First-principles data

[DFT-HSE06] Sn₄MgSe₅ (C2/m), Ga incorporated on the Sn sublattice (site 2 of 2), substitution level 1/12: density of states within about 0.4 eV of the Fermi energy = 0.174 states/eV per atom
[DFT-r2SCAN] SnGe2Si7 (Imm2), neutral Ge vacancy (next to 2 Si and 2 Sn), 50-atom cell: average outward displacement of the defect's nearest neighbors = -0.279 angstrom, largest displacement of a host atom = 0.488 angstrom
[EV93] CoScCa₃O₆ (R-3c), Mg incorporated on the Co sublattice, substitution level 1/4: total magnetization of the cell = 0.996 μ_B, highest spin moment of any atom = 0.344 μ_B
[DFT-PBEsol] Co₃MoSi₅ (I-4m2), Ni incorporated on the Co sublattice (next to 8 Si), substitution level 1/12: ΔE_sub = 0.06 eV
[vdW-DF-cx] Rb2Li2STe (P4mm): cell volume per atom = 27.5 Å3/atom
[DFT (LDA)] Mg5Y6Bi (Immm), neutral Bi-on-Mg antisite (site 1 of 3), 24-atom cell, from the pure elements (remark: doubtful: it includes the strain energy of another functional's geometry): E_form = -1.61 eV
[DFT-r2SCAN] kyanite (Al2SiO5) (P-1), Mg substituting for Al (site 2 of 4), 1 in 8: lattice parameter a = 5.618 angstrom, b = 7.156 angstrom, cell length c = 7.900 angstrom, mean dopant-site bond length (CN = 6) = 2.025 angstrom, ΔV_atom/V_atom = 1.847 %
[rev-vdW-DF2] Mo₂CaO₄ (Imma), W incorporated on the Mo sublattice, substitution level 1/8 (remark: doubtful: it includes the strain energy of another functional's geometry): ΔE_sub = 0.55 eV
[DFT-r2SCAN] NiSn (P6/mmm), (10-11) surface, 8.3 Å film: theoretical E_gap = 0.00 eV
[DFT-r2SCAN] LaAuO (R-3m): electron band mass = 0.67 mₑ
[DFT-PBEsol] Sn₂AlTi₅ (I4/mcm), (100) facet, t_film = 10.5 Å: vacuum work function = 4.33 eV
[r2SCAN+rVV10] Ta2NbWS8 (P3m1), neutral S vacancy (site 8 of 8), 48-atom cell (remark: doubtful: the cells may differ in a second way, such as a distortion that only some of them made, so their differences needn't come from the stated change): density of states within about 0.4 eV of the Fermi energy = 0.497 states/eV per atom
[vdW-DF3-opt1] AgZnCuY₃ (I4/mmm): cell volume per atom = 21.6 Å3/atom
[r2SCAN+rVV10] GaCuBr₄ (I-4) (remark: doubtful: it relaxed to a cell whose proportions differ from the given one's by over 8%): ΔH_f = -0.96 eV per atom
[TASK] HfGeO4 (P4/nbm): theoretical E_g^dir = 5.513 eV
[DFT-HSE06] AlTi₄Sb (C2/m), (110) facet, t_film = 13.6 Å: theoretical E_gap = 0.00 eV
[MACE-MPA-0 (machine-learned potential)] Ga2Te5 (I4/m), Cu substituting for Te (4-fold site), 1 in 20: ΔE_sub = 0.50 eV
[DFT-HSE06] BaCuBi (I41md), (110) surface, 5.0 Å film: electron affinity (EA) = 3.05 eV
[DFT-HSE06] GeGa₄Se₇ (Pc), neutral missing Se atom (site 6 of 7), supercell size: 48 atoms, reference: pure elements (remark: doubtful: it includes the strain energy of another functional's geometry): E_form = 2.01 eV
[DFT-PBEsol] CaB2C2 (I4/mcm) (remark: doubtful: two programs disagree under PBEsol): electron band mass = 0.55 mₑ
[DFT (LDA)] Fe5Co3 (Im-3m): net magnetization = 2.23 μB per atom
[SevenNet-l3i5 (machine-learned potential)] Zn₂AgY₃Mg₃ (P-62m) (remark: doubtful: it relaxed to a cell whose proportions differ from the given one's by over 8%): cell volume per atom = 23.2 Å3/atom
[r2SCAN+D3(BJ)] WTaS₄ (Pmmn), Nb incorporated on the Ta sublattice, substitution level 1/4: lattice parameter a = 3.251 angstrom, b = 12.23 angstrom, cell length c = 5.641 angstrom, mean dopant-site bond length (CN = 6) = 2.455 angstrom, ΔV_atom/V_atom = 0.025 %
[DFT-HSE06] ZrAg₂Rb₂Se₂Te₂ (C2), Ba incorporated on the Rb sublattice, substitution level 1/8: theoretical width of the largest electronic gap close to E_F = 1.791 eV, theoretical gap between the highest occupied and lowest unoccupied levels = 0.383 eV, highest spin moment of any atom = 0.344 μ_B